{"formula": "triclinic Fe7O8", "sg": "P-1", "xc": "r²SCAN+U", "net moment [μB/atom]": 0.27}
{"formula": "monoclinic In3P2", "sg": "Pm", "xc": "r²SCAN+rVV10", "net moment [μB/atom]": 0.00}
{"formula": "triclinic GeRuSiO6", "sg": "P1", "xc": "r²SCAN", "net moment [μB/atom]": 0.01}
{"formula": "cubic Ti3Sb4", "sg": "I-43d", "xc": "r²SCAN+rVV10", "net moment [μB/atom]": 0.00}
{"formula": "rhombohedral Cs3RbCaCr3I12", "sg": "R-3", "xc": "r²SCAN+rVV10", "net moment [μB/atom]": 0.60}
{"formula": "tetragonal InNb3O6", "sg": "P4/mmm", "xc": "r²SCAN", "net moment [μB/atom]": 0.00}
{"formula": "orthorhombic YIn4N5", "sg": "Cmc2_1", "xc": "r²SCAN", "net moment [μB/atom]": 0.00}
{"formula": "Al2SnAs2", "sg": "P21/c", "xc": "r²SCAN+rVV10", "net moment [μB/atom]": 0.00}
{"formula": "tetragonal ZrSbAs", "sg": "P4/nmm", "xc": "r²SCAN+rVV10", "net moment [μB/atom]": 0.00}
{"formula": "triclinic TiW2O7", "sg": "P-1", "xc": "r²SCAN+U+rVV10", "net moment [μB/atom]": 0.00}
{"formula": "CoRhPd2", "sg": "P-6m2", "xc": "r²SCAN", "net moment [μB/atom]": 0.97}
{"formula": "tetragonal Sr3VO5", "sg": "I4/mcm", "xc": "HSE06", "remark": "the magnetic order is undecided", "net moment [μB/atom]": 0.11}
{"formula": "tetragonal HgGa2SnAs4", "sg": "I-4", "xc": "r²SCAN+rVV10", "net moment [μB/atom]": 0.00}
{"formula": "orthorhombic GeTaO4", "sg": "Pnna", "xc": "r²SCAN", "net moment [μB/atom]": 0.00}
{"formula": "Y2MoN4", "sg": "P21/c", "xc": "r²SCAN", "net moment [μB/atom]": 0.00}
{"formula": "hexagonal ThNi2Al3", "sg": "P6/mmm", "xc": "r²SCAN", "net moment [μB/atom]": 0.00}
{"formula": "tetragonal GeSe3", "sg": "P4_3", "xc": "r²SCAN+rVV10", "net moment [μB/atom]": 0.00}
{"formula": "Cr2MnGe", "sg": "P4/mmm", "xc": "r²SCAN", "net moment [μB/atom]": 0.69}
{"formula": "orthorhombic SrCaTa2O6", "sg": "Pmc2_1", "xc": "r²SCAN", "net moment [μB/atom]": 0.00}
{"formula": "Td-tungsten(IV) telluride", "xc": "r²SCAN+rVV10", "net moment [μB/atom]": 0.00}
{"formula": "triclinic KNaBi4V2O12", "sg": "P1", "xc": "r²SCAN+rVV10", "net moment [μB/atom]": 0.00}
{"formula": "CoCu", "sg": "P-3m1", "xc": "GGA-PBEsol", "remark": "the magnetic order is undecided", "net moment [μB/atom]": 0.00}
{"formula": "orthorhombic NbSbSe4", "sg": "Cmc2_1", "xc": "r²SCAN+rVV10", "net moment [μB/atom]": 0.00}
{"formula": "cubic PoTeSe", "sg": "P2_13", "xc": "rev-vdW-DF2", "net moment [μB/atom]": 0.00}
{"formula": "tetragonal Sc4As3", "sg": "I4/mmm", "xc": "r²SCAN+rVV10", "remark": "the magnetic order is undecided", "net moment [μB/atom]": 0.11}
{"formula": "tetragonal Ag3NiNbO5", "sg": "P4mm", "xc": "r²SCAN+U", "net moment [μB/atom]": 0.00}
{"formula": "As9F", "sg": "P-3", "xc": "r²SCAN+rVV10", "net moment [μB/atom]": 0.00}
{"formula": "orthorhombic Sr3Fe2O5", "sg": "Cmmm", "xc": "r²SCAN+U", "net moment [μB/atom]": 0.00}
{"formula": "orthorhombic Zr6Si", "sg": "Pbcm", "xc": "r²SCAN", "net moment [μB/atom]": 0.00}
{"formula": "ScAlP2", "sg": "P3m1", "xc": "r²SCAN+rVV10", "net moment [μB/atom]": 0.00}
{"formula": "scheelite-type barium molybdate(VI)", "sg": "I4_1/a", "xc": "r²SCAN", "net moment [μB/atom]": 0.00}
{"formula": "LaHfSbO5", "sg": "P2/m", "xc": "r²SCAN+rVV10", "net moment [μB/atom]": 0.00}